Ca4Ir (I41/amd) | r2SCAN | ε″ (interband, 0.5 eV) 41 | ε″ (interband, 0.75 eV) 43 | ε″ (interband, 1 eV) 43 | ε″ (interband, 1.25 eV) 21 | ε″ (interband, 1.5 eV) 12 | ε″ (interband, 2 eV) 7.0
Ti6Si2S (No. 189) | r2SCAN | ε″ (interband, 0.5 eV) 62 | ε″ (interband, 0.75 eV) 43 | ε″ (interband, 1 eV) 38 | ε″ (interband, 1.25 eV) 45 | ε″ (interband, 1.5 eV) 41 | ε″ (interband, 2 eV) 18
CuRuTi4 (No. 123) | r2SCAN | ε″ (interband, 3 eV) 17 | ε″ (interband, 5 eV) 9.9
SrPd4In2 (I4/mcm) | r2SCAN | ε″ (interband, 3 eV) 8.5 | ε″ (interband, 5 eV) 4.3
BiAgSr (No. 194) | r2SCAN+rVV10 | ε″ (interband, 3 eV) 13 | ε″ (interband, 5 eV) 6.8
AuZr2P (No. 166) | r2SCAN | ε″ (interband, 3 eV) 11 | ε″ (interband, 5 eV) 9.5
HgPa (No. 187) | r2SCAN | ε″ (interband, 0.5 eV) 136 | ε″ (interband, 0.75 eV) 76 | ε″ (interband, 1 eV) 60 | ε″ (interband, 1.25 eV) 35 | ε″ (interband, 1.5 eV) 31 | ε″ (interband, 2 eV) 21
Zr2Se (No. 12) | r2SCAN | ε″ (interband, 3 eV) 9.5 | ε″ (interband, 5 eV) 8.7
La4CS3 (No. 13) | r2SCAN | ε″ (interband, 0.5 eV) 27 | ε″ (interband, 0.75 eV) 8.9 | ε″ (interband, 1 eV) 3.7 | ε″ (interband, 1.25 eV) 1.8 | ε″ (interband, 1.5 eV) 1.9 | ε″ (interband, 2 eV) 3.3
Al3GaPt2 (No. 26) | r2SCAN | ε″ (interband, 0.5 eV) 65 | ε″ (interband, 0.75 eV) 42 | ε″ (interband, 1 eV) 25 | ε″ (interband, 1.25 eV) 19 | ε″ (interband, 1.5 eV) 18 | ε″ (interband, 2 eV) 16
Ga2Rh5Ti (No. 139) | r2SCAN | ε″ (interband, 0.5 eV) 57 | ε″ (interband, 0.75 eV) 64 | ε″ (interband, 1 eV) 48 | ε″ (interband, 1.25 eV) 45 | ε″ (interband, 1.5 eV) 36 | ε″ (interband, 2 eV) 36
Rh4TaMg3 (No. 47) | r2SCAN | ε″ (interband, 3 eV) 16 | ε″ (interband, 5 eV) 10
InNi4Mn (No. 216) | r2SCAN | ε″ (interband, 0.5 eV) 64 | ε″ (interband, 0.75 eV) 41 | ε″ (interband, 1 eV) 36 | ε″ (interband, 1.25 eV) 33 | ε″ (interband, 1.5 eV) 25 | ε″ (interband, 2 eV) 17
Sc3NbSn2C2 (P3m1) | r2SCAN | ε″ (interband, 3 eV) 11 | ε″ (interband, 5 eV) 8.8
PdCo2Ta (No. 123) | r2SCAN | ε″ (interband, 3 eV) 29 | ε″ (interband, 5 eV) 8.2
GaZnY2 (No. 123) | r2SCAN | ε″ (interband, 3 eV) 16 | ε″ (interband, 5 eV) 5.3
Ni4Co3W (No. 139) | r2SCAN | ε″ (interband, 0.5 eV) 46 | ε″ (interband, 0.75 eV) 40 | ε″ (interband, 1 eV) 42 | ε″ (interband, 1.25 eV) 55 | ε″ (interband, 1.5 eV) 52 | ε″ (interband, 2 eV) 40
PtSr (No. 194) | r2SCAN | ε″ (interband, 3 eV) 7.4 | ε″ (interband, 5 eV) 9.6
Al3Pd4Si (No. 146) | r2SCAN | ε″ (interband, 0.5 eV) 13 | ε″ (interband, 0.75 eV) 8.5 | ε″ (interband, 1 eV) 17 | ε″ (interband, 1.25 eV) 27 | ε″ (interband, 1.5 eV) 24 | ε″ (interband, 2 eV) 21
AgMg5 (No. 155) | r2SCAN | ε″ (interband, 0.5 eV) 49 | ε″ (interband, 0.75 eV) 21 | ε″ (interband, 1 eV) 36 | ε″ (interband, 1.25 eV) 98 | ε″ (interband, 1.5 eV) 58 | ε″ (interband, 2 eV) 15
InRuCoTa (No. 216) | r2SCAN | ε″ (interband, 0.5 eV) 31 | ε″ (interband, 0.75 eV) 20 | ε″ (interband, 1 eV) 11 | ε″ (interband, 1.25 eV) 17 | ε″ (interband, 1.5 eV) 17 | ε″ (interband, 2 eV) 17
Sn4IrLa2 (No. 38) | r2SCAN | ε″ (interband, 3 eV) 14 | ε″ (interband, 5 eV) 8.5
InIrSc (No. 189) | r2SCAN | ε″ (interband, 0.5 eV) 61 | ε″ (interband, 0.75 eV) 36 | ε″ (interband, 1 eV) 23 | ε″ (interband, 1.25 eV) 22 | ε″ (interband, 1.5 eV) 14 | ε″ (interband, 2 eV) 16
Al7Zn4Ag (No. 164) | r2SCAN | ε″ (interband, 3 eV) 9.7 | ε″ (interband, 5 eV) 2.0
Y2PS (No. 123) | r2SCAN | ε″ (interband, 3 eV) 4.5 | ε″ (interband, 5 eV) 7.0
La2BaSi6 (No. 191) | r2SCAN | ε″ (interband, 3 eV) 10 | ε″ (interband, 5 eV) 7.2
Ca3Cu4 (Cmcm) | r2SCAN | ε″ (interband, 3 eV) 5.1 | ε″ (interband, 5 eV) 3.5
TaSi (P213) | r2SCAN | ε″ (interband, 0.5 eV) 39 | ε″ (interband, 0.75 eV) 34 | ε″ (interband, 1 eV) 26 | ε″ (interband, 1.25 eV) 24 | ε″ (interband, 1.5 eV) 23 | ε″ (interband, 2 eV) 19
Hf4C3S (No. 194) | r2SCAN | ε″ (interband, 0.5 eV) 52 | ε″ (interband, 0.75 eV) 36 | ε″ (interband, 1 eV) 34 | ε″ (interband, 1.25 eV) 31 | ε″ (interband, 1.5 eV) 24 | ε″ (interband, 2 eV) 12
Ga2Zn2LaCa (No. 164) | r2SCAN | ε″ (interband, 3 eV) 9.6 | ε″ (interband, 5 eV) 8.5
HfZr2NiCu2In3 (Amm2) | r2SCAN | ε″ (interband, 0.5 eV) 51 | ε″ (interband, 0.75 eV) 33 | ε″ (interband, 1 eV) 31 | ε″ (interband, 1.25 eV) 33 | ε″ (interband, 1.5 eV) 28 | ε″ (interband, 2 eV) 21
AgPd5Te (No. 123) | r2SCAN | ε″ (interband, 0.5 eV) 49 | ε″ (interband, 0.75 eV) 47 | ε″ (interband, 1 eV) 47 | ε″ (interband, 1.25 eV) 31 | ε″ (interband, 1.5 eV) 22 | ε″ (interband, 2 eV) 19